{"formula": "Pd3Ni", "sg": "P63/mmc, hexagonal", "xc": "PBEsol", "average DOS within approximately ±0.2 eV of the Fermi level [states/eV per atom]": 1.890, "DOS spin polarization near EF [%]": -64.47, "maximum site-projected spin moment [μB]": 0.942}